Calculated properties

Y2Zr4Pt5Rh (I4/mmm) by rev-vdW-DF2 (remark: doubtful: it includes the strain energy of another functional's geometry) → YZr2Rh3–YZr2Pt3 mixing energy (P4/mmm endmembers as reference) -8.590 meV per atom
YZr2Pt2Rh (I4mm) by HSE06 (remark: doubtful: the cell and its end members may not have kept one structure) → YZr2Rh3–YZr2Pt3 mixing energy (P4/mmm endmembers as reference) -2.201 meV per atom